Simulation summary

Sc₃AlGe₂Se₂ in I4/mmm, No. 139 | r2SCAN | mass density: 4.702 g cm⁻³ | mean distance to the closest neighbouring atom: 2.629 Å | unit-cell edge length a: 5.566 Å | c-axis lattice parameter: 10.60 Å | mean nearest-neighbour (NN) distance of scandium for a coordination number of 6: 2.749 Å | mean nearest-neighbour (NN) distance of aluminum for a coordination number of 6: 2.710 Å
HfAuN, (010) film, around 10 Å in thickness, indices relative to the ordered structure's axes, outermost Au exchanged for Ag | PBEsol | work function Φ: 3.68 eV
Cu₂ZnGeTe₄ in I4̄2m, No. 121, Pd substitutional on Cu, 1 out of 10 | r2SCAN | computed energy gap between occupied and unoccupied states: 0.000 eV
La₃NTeSe(110) surface in P2₁/m, No. 11, film 11.4 angstroms in thickness | r2SCAN | surface energy: 0.70 J m-2
CaPd2Sn in P63/mmc | HSE06 | DOS within ~0.4 eV of E_F: 0.398 states/eV per atom
barium tungstate (BaWO₄) in C2/c, No. 15, Si substitutional on O, 1 out of 16 | PBEsol | computed widest gap in the density of states around E_F: 1.640 eV | computed energy gap between occupied and unoccupied states: 1.017 eV
Y₃ScAl₄ in Im3̄m, No. 229 | PBEsol | computed band gap E_g: 0.00 eV
Ti₄MoC₅ in R3̄m, No. 166, N substitutional on C (site 1 of 3), 1 out of 20 | r2SCAN+SOC | energy of substitution: -2.03 eV
V₂RhPd₂(110) surface in I4/mmm, No. 139, film 7.6 angstroms in thickness | r2SCAN | surface energy: 2.40 J m-2
Ca₂Nb₃O₈ in C2/m, No. 12, neutral O vacancy defect (next to 2 Nb), 26-atom supercell, referenced to the pure elements | r2SCAN (remark: doubtful: a missing or small moment may come from starting with too little spin, or none) | defect formation enthalpy ΔH_f: 6.08 eV
MoSSe in Pmmn, No. 59, sheet, 4L | HSE06+D3 | CBM depth below vacuum: 4.03 eV
ordered HgSi₀.₅Ge₀.₅O₃ in R3̄, No. 148 | PBEsol | bulk modulus: 211 GPa
SrS₆ in C2/c, No. 15 | HSE06 | computed band gap E_g: 3.08 eV
Mg₂AgInS₄(010) surface in Cm, No. 8, film 10.1 angstroms in thickness | PBEsol | surface energy: 0.49 J m-2
Pd4Ag in C2/m | r2SCAN | unit-cell edge length a: 4.837 Å | b-axis lattice constant: 13.95 Å | c-axis lattice parameter: 2.778 Å
TiTaMo₃(100) surface in Fmm2, No. 42, film 9.5 angstroms in thickness | HSE06 (remark: doubtful: the average over energy may be far from the value at the Fermi level itself, and can even change the other way) | DOS within ~0.2 eV of E_F: 0.805 states/eV per atom
TiPtSi in P63mc, neutral Ti-on-Si antisite, 36-atom cell | r2SCAN | DOS within ~0.4 eV of E_F: 0.479 states/eV per atom
ordered Sn₀.₁₂₅Ge₀.₂₅Si₀.₆₂₅ in Amm2, No. 38, Pb substitutional on Sn, 1 out of 4 | PET-MAD-S 1.6 (machine-learned potential) | energy of substitution: 0.70 eV
RuCo₃Cu₂ in Amm2, No. 38, neutral Co vacancy defect (next to 4 Co, 4 Cu and 4 Ru), 36-atom supercell, referenced to the pure elements | PBEsol | defect formation enthalpy ΔH_f: 1.77 eV
FrK₂As(110) surface in Fm3̄m, No. 225, film 8.8 angstroms in thickness | r2SCAN+D4 | surface energy: 0.34 J m-2
Ni₅AuSn₂ in Ama2, No. 40, neutral Au vacancy defect, supercell size: 48 atoms | r2SCAN | DOS within ~0.4 eV of E_F: 0.695 states/eV per atom
LiV3O8 in P21/m, neutral O interstitial, 48-atom cell | r2SCAN | maximum host-atom displacement: 0.699 Å
MgAcReO6 in P312, (11-20) surface, 10.5 Å film | r2SCAN | CBM depth below vacuum: 5.30 eV
MgIn₂Bi in P4/mmm, No. 123, Cd substitutional on In, 1 out of 16 | r2SCAN (remark: doubtful) | DOS within ~0.4 eV of E_F: 0.410 states/eV per atom
Ti₂Al in P6̄2m, No. 189, neutral Ti vacancy defect (next to 6 Al and 6 Ti), supercell size: 36 atoms | SG4 | DOS within ~0.4 eV of E_F: 0.975 states/eV per atom
BaMnZnF6 in P312, neutral F vacancy, 27-atom cell, from the pure elements | AM05 | defect formation enthalpy ΔH_f: 5.33 eV
NbRh(010) surface in P2₁/m, No. 11, film 9.1 angstroms in thickness | HSE06 | work function Φ: 4.49 eV
MnGe2 in I4/mcm, (100) surface, 11.7 Å film | r2SCAN+rVV10 | net magnetization: 0.98 Bohr magnetons per atom
ScAs in P63/mmc, Mg substituting for Sc, 1 in 16 | PBEsol | DOS within ~0.4 eV of E_F: 0.190 states/eV per atom
Hf₇CrZn₄N₄ in Cm, No. 8 | MACE-MPA-0 (machine-learned potential) | aggregate shear-wave velocity V_S: 2.471 km/s | Debye temperature from elastic wave velocities: 331.0 K
LaMn2GeSi in I4mm | PBEsol | average volume per atom: 16.9 Å3/atom
Al4SnSiTe2 in I-4 | SevenNet-0 (machine-learned potential) | average volume per atom: 29.2 Å3/atom